formula & symmetry & case & functional & remark & surface formation energy [J m-2] \\
\hline
RhCoPt2 & R-3m & (11-20) surface, 9.4 Å film & DFT-HSE06 & doubtful: it includes the strain energy of another functional's geometry & 1.93 \\
mitrofanovite Pt3Te4 & R-3m & (11-20) surface, 8.0 Å film & DFT-r2SCAN & - & 0.84 \\
SrZn2 & P63/mmc & (10-10) surface, 5.0 Å film & SOGGA & doubtful: it includes the strain energy of another functional's geometry & 0.65 \\
BaLa8Ir4 & C2/m & (110) surface, 4.1 Å film & MACE-MPA-0 (machine-learned potential) & - & 0.66 \\
Y3AuZn2 & P-3m1 & (11-20) surface, 7.5 Å film & DFT-PBEsol & - & 1.16 \\
AgCu4Al3 & P3m1 & (11-20) surface, 6.8 Å film & SevenNet-0 (machine-learned potential) & - & 0.94 \\
UBC & Cmcm & (100) surface, 9.0 Å film & SG4 & doubtful: it includes the strain energy of another functional's geometry & 3.04 \\
ordered Ba0.5Ca0.5AuAs & P-3m1 & (11-20) surface, 11.1 Å film & DFT-PBEsol & - & 0.82 \\
Ba2In & Pnma & (010) surface, 8.8 Å film & DFT-r2SCAN & - & 0.48 \\
CaRu2Ga3 & Cmcm & (110) surface, 12.1 Å film & DFT-r2SCAN & - & 1.43 \\
AgAl & Fd-3m & (001) surface, 8.0 Å film & MS-PBEl & doubtful: it includes the strain energy of another functional's geometry & 1.11 \\
TiRuRhAl & F-43m & (110) surface, 10.6 Å film & optB88-vdW & doubtful: it includes the strain energy of another functional's geometry & 2.55 \\
Sc2BiSe & R3m & (11-20) surface, 3.9 Å film & DFT-PBEsol & - & 0.78 \\
ordered In0.6Al0.4P & Cm & (010) surface, 4.0 Å film & HSEsol & doubtful: it includes the strain energy of another functional's geometry & 0.69 \\
CaMg4Au2 & P42/mnm & (001) surface, 4.4 Å film & DFT-r2SCAN & - & 0.90 \\
Hg2SeTe & Pmn21 & (110) surface, 12.0 Å film & SevenNet-0 (machine-learned potential) & - & 0.14 \\
LaAg2Zn & R-3m & (11-20) surface, 11.4 Å film & HSEsol+SOC & doubtful: it includes the strain energy of another functional's geometry & 1.05 \\
ScInZnSe3 & Cmcm & (110) surface, 11.2 Å film & vdW-DF & doubtful: it includes the strain energy of another functional's geometry & 0.46 \\
CsHSe & P21/m & (100) surface, 9.5 Å film & DFT-PBEsol & - & 0.15 \\
Sr2MnO3F & P4/nmm & (100) surface, 5.7 Å film & DFT-r2SCAN & not the ground state & 0.99 \\
BaS3 & Aea2 & (100) surface, 10.3 Å film & HISS & doubtful: it includes the strain energy of another functional's geometry & 0.27 \\
ScPd4Au5 & P-1 & (001) surface, 12.1 Å film & DFT-PBEsol & - & 1.51 \\
BaLaTe2 & R-3m & (11-20) surface, 7.0 Å film & DFT-PBEsol & - & 0.67 \\
ScIrGa & Pnma & (100) surface, 9.5 Å film & DFT-HSE06 & doubtful: it includes the strain energy of another functional's geometry & 1.60 \\
NiAl2 & I4/mmm & (100) surface, 6.0 Å film & PET-MAD-S 1.6 (machine-learned potential) & - & 1.69 \\
MoIr5Al4 & P4/mmm & (101) surface, 8.6 Å film & PET-MAD-S 1.6 (machine-learned potential) & - & 2.92 \\
ordered SnS0.2Te0.8 & R-3m & (11-20) surface, 8.8 Å film & DFT-PBEsol & - & 0.31 \\
ScHfRuCo & F-43m & (110) surface, 8.9 Å film & r2SCAN+rVV10 & - & 2.51 \\
Pt2Cu5 & C2/c & (001) surface, 13.6 Å film & DFT-PBEsol & - & 2.22 \\
Mg6Y2Zr & P6/mmm & (11-20) surface, 8.9 Å film & WC & - & 1.09 \\
ordered InP0.5As0.5 & P4/mmm & (110) surface, 5.6 Å film & DFT-HSE06 & doubtful: it includes the strain energy of another functional's geometry & 0.34 \\
Na3GaI4 & I4/mmm & (100) surface, 12.8 Å film & WC & doubtful: it includes the strain energy of another functional's geometry & 0.14 \\